Compound	Symmetry	Method	Remark	Result	lab value
C14H14N12O6Zn	P-1	DFT-HSE06	-	calculated smallest direct band-gap energy E_g,dir 4.16 eV; bandgap calculated with spin–orbit coupling (SOC) 4.14 eV	-
ZrCeSr₂O₆	P2₁/c	DFT-HSE06	-	calculated smallest direct band-gap energy E_g,dir 4.36 eV; bandgap calculated with spin–orbit coupling (SOC) 4.25 eV	-
Sr4CaCr2O6S2	P-4m2	DFT-r2SCAN	-	calculated smallest direct band-gap energy E_g,dir 1.84 eV	-
PtRb₂FrO₂	Pnnm	r2SCAN+rVV10	-	calculated smallest direct band-gap energy E_g,dir 0.38 eV; bandgap calculated with spin–orbit coupling (SOC) 0.22 eV	-
CuAgTl₂I₄	I4̄2m	DFT-HSE06	-	calculated smallest direct band-gap energy E_g,dir 1.80 eV; bandgap calculated with spin–orbit coupling (SOC) 1.52 eV; calculated minimum direct band gap with spin-orbit coupling 1.52 eV	-
PuKCsBr₆	P3̄1c	DFT-HSE06	-	calculated smallest direct band-gap energy E_g,dir 2.28 eV	-
magnesium selenide	P4₂/mnm	DFT-HSE06	-	calculated smallest direct band-gap energy E_g,dir 3.64 eV; bandgap calculated with spin–orbit coupling (SOC) 3.60 eV	MgSe (zinc blende, F-43m): band gap 4.05 eV (300 K)
MoTiF₆	C2/m	DFT-HSE06	-	calculated smallest direct band-gap energy E_g,dir 3.08 eV	-
lanthanum zinc pentaborate	P2₁/c	DFT-HSE06	-	calculated smallest direct band-gap energy E_g,dir 7.22 eV; bandgap calculated with spin–orbit coupling (SOC) 7.13 eV	-
ZnTl₂Se₄	I4̄	r2SCAN+rVV10	-	calculated smallest direct band-gap energy E_g,dir 0.55 eV; bandgap calculated with spin–orbit coupling (SOC) 0.44 eV	-
Tm₂ErNa₃S₆	C2/m	DFT-HSE06	4f levels left out	calculated smallest direct band-gap energy E_g,dir 3.69 eV	-
C₈H₄N₄O₂Pb	C222₁	DFT-HSE06	-	calculated smallest direct band-gap energy E_g,dir 4.62 eV; bandgap calculated with spin–orbit coupling (SOC) 4.54 eV; calculated minimum direct band gap with spin-orbit coupling 4.59 eV	-
LuTiO3	Pnma	DFT-HSE06	-	calculated smallest direct band-gap energy E_g,dir 2.35 eV	-
ordered CaHf₀.₅Ti₀.₅O₃	P2₁/c	DFT-HSE06	-	calculated smallest direct band-gap energy E_g,dir 4.64 eV; bandgap calculated with spin–orbit coupling (SOC) 4.60 eV; calculated minimum direct band gap with spin-orbit coupling 4.60 eV	-
ScSrTlBr₆	P3̄1c	r2SCAN+rVV10	-	calculated smallest direct band-gap energy E_g,dir 3.07 eV; bandgap calculated with spin–orbit coupling (SOC) 2.88 eV	-
Sr₅Sb₂OS	P4/mmm	r2SCAN+rVV10	-	calculated smallest direct band-gap energy E_g,dir 1.30 eV; bandgap calculated with spin–orbit coupling (SOC) 1.11 eV	-